the reaction MoO(acac)* → Mo(acac)* + O* on Mo(111), acac: acetylacetonate / rev-vdW-DF2 / transition-state Mo–O bond length for the bond being broken: 3.58 angstrom / abs(ν_imag) at the TS, rigid slab: 100 cm-1 / Bader charge on the adsorbate in the transition state (net): -1.89 e / E_ZPE(TS) − E_ZPE(IS): -0.05 eV
bare β-Ga2O3(010), surface O atom (bonded to H and 2 Ga; 0.2 Å below the adsorbate-free surface's top heavy atom) beside reacted acetylacetone (enol) (split into C5H7O2 (on Ga) and H (on O)), coverage 0.73 per nm² / PBEsol ΔSCF on r2SCAN+rVV10 geometries (remark: its lab check passed, but had no case like this; the surface is metastable, as it has a lower form; other products may be lower) / O 1s core-level binding energy (CLBE, from the surface's pre-adsorption vacuum level, aligned to one measured peak): 537.97 eV / O 1s BE shift from the substrate signal: 1.55 eV
reaction in water of the H2PO4⁻ anion with the silicon nitride model compound Si(OH)3-NHSiH3 to break the Si–N bond, with 3 extra explicit water molecules and 1 M etchant, via an associative route / ωB97M-V/SMD//B3LYP-D4 (remark: this method missed its lab check; ωB97M-V's Si-N barriers are far below those from measured etch rates) / ΔE‡_elec(gas) contribution to ΔG‡ (25 °C): -57.9 kJ/mol / continuum solvation contribution to ΔG‡ at 25 °C: 51.3 kJ/mol / ZPE part of the Gibbs barrier (25 °C): 12.0 kJ/mol / thermal enthalpy term ΔH‡_therm of the Gibbs energy of activation at 25 °C: -2.0 kJ/mol / entropic component of the activation free energy (−TΔS, 25 °C): 57.5 kJ/mol
Ti–N bond scission in Ti(OH)3-NH2 (oxidized Ti nitride surface cluster) by aqueous HF in the presence of H3O⁺, with 3 extra waters treated explicitly, 1 mol L⁻¹ preassembled etchant, metal first coordinates the incoming group / LC-ωPBE-D3(BJ)/SMD//B3LYP-D4 (remark: this method missed its lab check; the metal has fewer neighbors than in many solids, so may react far more easily than its film; the metal may hold too few waters; ωB97M-V's barriers on metals are below measured ones) / Δ‡G at 25 °C (greatest increase from the reactants or any preceding local minimum): 43.1 kJ/mol / log10 of the Eyring rate constant per bond (s⁻¹) at 25 °C and 1 M preassociated etchant: 5.2
wurtzite GaN (P63mc, no. 186), Er substitutional on Ga, Δμi = 0 for all elements, relative to the elemental phases / HSE06 hybrid DFT (remark: the guest's 4f shell is frozen; not checked against measurements) / defect formation energy with EF halfway between the VBM and CBM: -0.87 eV / energetically most favorable charge state, Fermi level halfway between VBM and CBM: 0.00 e / ΔEf(q = 0) with the Fermi energy at the VBM: -0.87 eV
CuAl2 (I4/mcm), Cl migration by the interstitial mechanism, at the highest saddle for diffusion in three dimensions, Cl next to 2 Al and 2 Cu, host Al displaced off the lattice sites / r2SCAN meta-GGA (remark: rough, from a coarse k-mesh) / V_rel: 29.8 Å^3
Ge dangling bond back-bonded to two Ge and one O near the HfO2/Ge(001) interface, 0.4 Å into the Ge from interface 2, the lower (001) face of Ge against HfO2, total charge +1, reaction: Ge-H + H on an anion → bare Ge + H2 / HSE06 hybrid DFT (remark: one path at one site in one model; the bonds that change differ from those named; may include a change elsewhere in the stack; the end differs between HSE06 and r2SCAN; not checked against measurements) / backward barrier: 0.21 eV / EFS − EIS: 2.11 eV
HfOF2 in amorphous form, ligand transfer F* + Hhfac → hfac* + HF, which hands hfac to a top Hf atom (originally bonded to 6 F), simulation cell with a 1.39 nm² cross-section parallel to the surface / r2SCAN+rVV10 (remark: one site of one small amorphous model) / ZPE correction to Ea (from the adsorbed state): -0.08 eV / zero-point energy correction to the transition-state energy, relative to the separated reactants: -0.08 eV / zero-point vibrational energy correction to the adsorption energy before reaction: -0.01 eV / reaction ZPE change, ΔZPE_rxn (separated products minus separated reactants): -0.12 eV